Calculated properties

## alpha-PbO2-type O₂Sn, (1 0 0) face, 7.1 Å film
rigid-ion Morse (force field) results
surface energy: 2.6 J/m2

## C₃HfTa₂ (Immm), (0 0 1) face, 14.4 Å film
PBE results
surface energy: 3.6 J/m2

## Al₂In (P3̄m1), (101̄0) face, 13.3 Å film
PET-MAD-S 1.6 (machine-learned potential) results
surface energy: 0.4 J/m2

## dhcp Au, (0001) face, 12.0 Å film
EAM (force field) results
surface energy: 0.8 J/m2
expt.: Au (fcc, Fm-3m): mean surface energy 1.4 J/m² (solid surface tension)

## CdPb₄STe₄ (R3m), (112̄0) face, 8.8 Å film
LDA results
remark: doubtful: it includes the strain energy of another functional's geometry
surface energy: 0.4 J/m2

## Co₂NiSi₆ (I4/mmm), (1 0 0) face, 7.5 Å film
r2SCAN results
surface energy: 1.8 J/m2

## O₂Ti(B) (C2/m), (0 0 1) face, 18.8 Å film
SevenNet-l3i5 (machine-learned potential) results
surface energy: 0.4 J/m2
expt.: TiO2 (rutile, P42/mnm): mean surface energy 2.2 J/m² (anhydrous surface)

## CHf₂N (R3̄m), (112̄0) face, 9.7 Å film
PBEsol results
surface energy: 3.6 J/m2

## F₂HNa₃ (C2/m), (1 0 0) face, 5.0 Å film
PBE results
surface energy: 0.5 J/m2

## Pd (Fd-3m), (001) surface, 8.4 Å film
EAM (force field) results
surface energy: 1.7 J/m2
expt.: Pd (fcc, Fm-3m): mean surface energy 2.1 J/m²

## CoNi₂Si₆ (P3̄m1), (101̄0) face, 6.6 Å film
PBEsol results
surface energy: 1.9 J/m2

## HfTi2N2O (I4mm), (110) surface, 4.3 Å film
PBEsol results
surface energy: 1.4 J/m2

## Ag₃Al (I4/mmm), (1 0 0) face, 8.0 Å film
WC results
remark: doubtful: it includes the strain energy of another functional's geometry
surface energy: 1.2 J/m2

## AlBN2 (Cm), (010) surface, 4.0 Å film
PBEsol results
remark: doubtful: it includes the strain energy of another functional's geometry
surface energy: 2.8 J/m2

## C₂Cs₂Pt (P3̄m1), (112̄0) face, 8.6 Å film
PET-OMat-S (machine-learned potential) results
surface energy: 0.3 J/m2

## NaBiSSe (R3m), (11-20) surface, 4.1 Å film
r2SCAN+D4 results
remark: doubtful: it includes the strain energy of another functional's geometry
surface energy: 0.4 J/m2

## ilmenite-type LiNbO3 (R-3), (0001) surface, 9.2 Å film
vdW-DF results
remark: doubtful: it includes the strain energy of another functional's geometry
surface energy: 0.5 J/m2

## CsI₃ (Pnma), (0 0 1) face, 15.1 Å film
PBEsol results
surface energy: 0.1 J/m2

## ordered Sc₀.₅Al₀.₅N (P3m1), (112̄0) face, 5.0 Å film
SevenNet-0 (machine-learned potential) results
surface energy: 1.4 J/m2

## alpha-quartz GeO₂ (P3₂21), (0001) face, 9.5 Å film
TPSS results
remark: doubtful: it includes the strain energy of another functional's geometry
surface energy: 0.7 J/m2

## CoGePtSi (Pmc2₁), (0 1 0) face, 6.0 Å film
LDA results
remark: doubtful: it includes the strain energy of another functional's geometry
surface energy: 2.1 J/m2

## C49 HfSi₂ (Cmcm), (0 0 1) face, 3.6 Å film
PET-OMAD-S (machine-learned potential) results
surface energy: 1.8 J/m2

## O₄TiW (I4̄m2), (1 0 0) face, 5.8 Å film
PBEsol results
surface energy: 1.5 J/m2

## In2PAs (R-3m), (11-20) surface, 9.8 Å film
MS2 results
remark: doubtful: it includes the strain energy of another functional's geometry
surface energy: 0.7 J/m2